First-principles data

r2SCAN predicts that an H interstitial in amorphous In-Ga-Sn-Zn-O with atomic ratio In:Ga:Sn:Zn = 2:1:1:2 (145-atom sample no. 1) (remark: a learned potential made the glass; not checked against measurements) has a mean relative energy of all O-site configurations vs. the lowest-energy structure found, charge +1 of 0.78 eV and a standard deviation of the O-site energies, all sites, +1 charge state of 0.36 eV.